First-principles data

[r2SCAN] nickel as an impurity at the Σ = 11 (113) symmetrical tilt boundary about [11̄0] in b.c.c. molybdenum, 1.01 at/nm² of solute (remark: this method missed its lab check): E_seg at the most stable site (reference: most stable site in bulk Mo, negative = bound) = -1.53 eV